DFT results

PbSnSTe [Cm], (010) facet, 8.6 Å film
functional: r²SCAN
surface energy: 0.21 J/m2

BaPdCl4 [Pbcn], (010) facet, 6.2 Å film
functional: PBEsol
surface energy: 0.20 J/m2

Zr5RhZn4 [P4/mmm], (110) facet, 7.0 Å film
functional: PET-OMat-S (machine-learned potential)
surface energy: 1.48 J/m2

Ti4NiAl7 [Immm], (001) facet, 6.0 Å film
functional: HSEsol
remark: doubtful: it includes the strain energy of another functional's geometry
surface energy: 2.06 J/m2

HfZrSn [P-62m], (10-10) surface, 20.0 Å film
functional: HSE06
remark: doubtful: it includes the strain energy of another functional's geometry
surface energy: 1.97 J/m2

MgAg3In3 [R-3], (0001) facet, 11.1 Å film
functional: r2SCAN+SOC
remark: doubtful: it includes the strain energy of another functional's geometry
surface energy: 0.91 J/m2

Hf2CrN3 [Immm], (001) facet, 9.2 Å film
functional: HSE06
remark: doubtful: it includes the strain energy of another functional's geometry
surface energy: 2.86 J/m2

CaLaZn [I4mm], (100) facet, 9.0 Å film
functional: r2SCAN+SOC
remark: doubtful: it includes the strain energy of another functional's geometry
surface energy: 0.92 J/m2

Pb4AsI5 [C2/m], (010) facet, 8.9 Å film
functional: PET-MAD-S 1.6+D3(BJ) (machine-learned potential)
surface energy: 0.31 J/m2

ZrInSn [Cmcm], (001) facet, 6.2 Å film
functional: MACE-MPA-0 (machine-learned potential)
surface energy: 1.01 J/m2

CdSbO2Cl [P21/m], (110) facet, 9.9 Å film
functional: CHGNet 0.3.0 (machine-learned potential)
surface energy: 0.19 J/m2

ordered Sr0.2Ca0.8O [C2/m], (010) facet, 6.8 Å film
functional: PBEsol
surface energy: 1.41 J/m2

Cu2O3 (dicopper trioxide) [Fdd2], (010) facet, 8.9 Å film
functional: r²SCAN
surface energy: 1.37 J/m2

ordered In0.8Ga0.2P0.2As0.8 [Cm], (010) facet, 8.4 Å film
functional: LDA
remark: doubtful: it includes the strain energy of another functional's geometry
surface energy: 0.67 J/m2

hexagonal lanthanum(III) bromide, (0001) facet, 15.6 Å film
functional: HSE06
surface energy: 0.27 J/m2

YNiO3 [Pnma], (001) surface, 5.1 Å film
functional: PBEsol
surface energy: 1.29 J/m2